When BP4S3Br3 (space group P21/m, no. 11) is calculated with r²SCAN+D4, the volume is 25.6 Å³/atom.